Calculated properties

SnCo3Fe2 (P-3m1, #164) by PBEsol → transverse elastic wave velocity in the polycrystal 2.751 km/s, Debye temperature (elastic) 398.2 K
PbCl4 (C2/c), at 4.5 GPa by r²SCAN+D3(BJ) → lowest optical phonon frequency at Γ (imaginary shown as negative) 40.96 cm⁻¹